compound, space group, system, theory, result
Ca₂MgSn₉, "P4/mmm, No. 123", -, r2SCAN, states at Fermi level with spin-orbit coupling 0.34 per eV per atom
MgAg₄Ga₃, "C2/m, No. 12", -, r2SCAN, mean Bader basin volume (Mg) 6.2 Å³; mean Bader basin volume (Ag) 19.6 Å³; mean Bader basin volume (Ga) 17.9 Å³
MnSeI, Pmmn, -, r2SCAN+rVV10, states at Fermi level with spin-orbit coupling 0.66 per eV per atom
K₂CuH₂F₈, "P2₁/c, No. 14", -, r2SCAN, formation energy -2.05 eV per atom
Cs₃HgZn₂F₉, "P3̄m1, No. 164", -, r2SCAN, energy above hull 13 meV/atom; cohesive energy 3.48 eV/atom; density 6.17 g/cm³; formation energy with spin-orbit coupling -2.580 eV/atom
K₂ZrV₂O₈, "P3̄, No. 147", -, r2SCAN, electron mass (in the ab plane) 1.7 m_e; electron mass (along c) 22 m_e
Nb₅Rh₆Cu, "Immm, No. 71", -, r2SCAN, mean Bader basin volume (Nb) 13.2 Å³; mean Bader basin volume (Rh) 17.4 Å³; mean Bader basin volume (Cu) 11.6 Å³
NbCuAuZn, P4mm, -, r2SCAN, nearest neighbours (Cu–Zn) 2.51 Å; nearest neighbours (Nb–Cu) 2.73 Å; nearest neighbours (Au–Zn) 2.78 Å
LaAg₂Au₂, "I4/mmm, No. 139", -, r2SCAN, wavelength (dip in reflectance) 670 nm; reflectance (dip in reflectance) 55 %
Ti₁₂Al₃Sn, "Pmmm, No. 47", Sn-119 Mossbauer data, r2SCAN, isomer shift against CaSnO3 or SnO2 (Sn) 1.51 mm/s; quadrupole splitting (Sn) -0.14 mm/s; field gradient Vzz (Sn) 1.71 ×10²¹ V/m²; field gradient's asymmetry (Sn) 0.27
La₆AsS₅, "C2/m, No. 12", -, r2SCAN+rVV10, mean Bader basin volume (La) 22.7 Å³; mean Bader basin volume (As) 33.2 Å³; mean Bader basin volume (S) 28.4 Å³
Ti₅GaAs₂, "I4/mcm, No. 140", -, r2SCAN, states at the Fermi level 0.53 per eV per atom
CuZrF6·4H2O, P21/c, -, r2SCAN+rVV10, nearest neighbours (O–H) 0.98 Å; nearest neighbours (H–F) 1.67 Å; nearest neighbours (Cu–O) 1.96 Å; nearest neighbours (Zr–F) 1.99 Å
In₃S₄, "Fd3̄m, No. 227", -, r2SCAN, plasma frequency 3.55 eV; rms Fermi velocity 6.04 ×10⁵ m/s; resistivity times mean free path 23.8 ×10⁻¹⁶ Ω m²
SrRhIrGa₂, "I4̄m2, No. 119", -, r2SCAN, interband ε2 (0.5 eV) 17; interband ε2 (0.75 eV) 23; interband ε2 (1 eV) 48; interband ε2 (1.25 eV) 44; interband ε2 (1.5 eV) 31; interband ε2 (2 eV) 18
Sc₇SbS₅, "Cmcm, No. 63", Sb-121 Mossbauer data, r2SCAN, isomer shift against InSb (Sb) 1.78 mm/s; quadrupole coupling (Sb) 4.83 mm/s; field gradient Vzz (Sb) -11.0 ×10²¹ V/m²; field gradient's asymmetry (Sb) 0.71
Bi₂Sn₂Te₅, "P3̄m1, No. 164", -, r2SCAN+rVV10, gap slope with pressure -102 meV/GPa; calculated gap slope with log volume 3.40 eV; calculated least direct gap slope with log volume 3.40 eV; hydrostatic bulk modulus 33.2 GPa
Pd₂IrTe₆, "C2/m, No. 12", -, r2SCAN+rVV10, colour CIELAB (L*) 76; colour CIELAB (a*) 1; colour CIELAB (b*) 3; colour CIELAB (C*) 3
ZrNbB₄, "P6/mmm, No. 191", -, r2SCAN, bulk modulus 268 GPa
C₁₀H₂₀Br₂GeS₄, "P2/c, No. 13", -, r2SCAN+rVV10, formation energy -0.16 eV per atom
Y₃Te₂, "R3̄m, No. 166", -, r2SCAN+rVV10, field gradient Vzz (Te) 5.38 ×10²¹ V/m²; field gradient's asymmetry (Te) 0.00
Tl₃MnCl₆, "P1̄, No. 2", -, r2SCAN+U+rVV10, "electrons per atom (filled shells, Tl 6s) 1.8; band centre from the valence band top (filled shells, Tl 6s) -3.68 eV; electrons per atom (filled shells, Tl 6p) 0.8; electrons per atom (filled shells, Mn 3d) 5.2; band centre from the valence band top (filled shells, Mn 3d) -3.38 eV; electrons per atom (filled shells, Cl 3p) 5.5"
AgBi₆O₄(PO₄)₄, "P1̄, No. 2", -, r2SCAN, mean Bader basin volume (Ag) 15.5 Å³; mean Bader basin volume (Bi) 18.6 Å³; mean Bader basin volume (P) 2.8 Å³; mean Bader basin volume (O) 14.1 Å³
Rb₆At₂Cl₃, "C2/m, No. 12", -, r2SCAN+rVV10, field gradient Vzz (At) 7.98 ×10²¹ V/m²; field gradient's asymmetry (At) 0.01
Ba4In2Am2O11, Amm2, -, r2SCAN, "electrons per atom (filled shells, Ba 5p) 5.9; band centre from the valence band top (filled shells, Ba 5p) -12.03 eV; electrons per atom (filled shells, In 5s) 0.6; band centre from the valence band top (filled shells, In 5s) -5.74 eV; electrons per atom (filled shells, In 5p) 0.8; band centre from the valence band top (filled shells, In 5p) -3.74 eV"
TiAuSi, Pnma, -, r2SCAN, nearest neighbours (Au–Si) 2.41 Å; nearest neighbours (Ti–Si) 2.68 Å
BaAlCl₅, "C2/c, No. 15", -, r2SCAN+SOC, valence spin splitting 0.00 meV; valence spin splitting coefficient α 0.00 eV Å; conduction spin splitting 0.00 meV; conduction spin splitting coefficient α 0.00 eV Å
Y4Fe3Al16, P4/mmm, -, r2SCAN, field gradient Vzz (Y) 1.84 ×10²¹ V/m²; field gradient's asymmetry (Y) 0.52
YAu6In2, C2/m, -, r2SCAN, field gradient Vzz (Y) -4.94 ×10²¹ V/m²; field gradient's asymmetry (Y) 0.67; field gradient Vzz (In) 3.95 ×10²¹ V/m²; field gradient's asymmetry (In) 0.86; quadrupole coupling size (In) 73.7 MHz; highest NQR line (In) 11.5 MHz
HgGaSbTe, "R3m, No. 160", -, r2SCAN+rVV10, states at the Fermi level per eV per atom of its element (Te 5p) 0.005
thorium tetrachloride (ThCl₄), "I4₁/a, No. 88", -, r2SCAN+rVV10, electron mass (in the ab plane) 19 m_e; electron mass (along c) 14 m_e
MgAu6Al5, Cmmm, -, r2SCAN, states at Fermi level with spin-orbit coupling 0.25 per eV per atom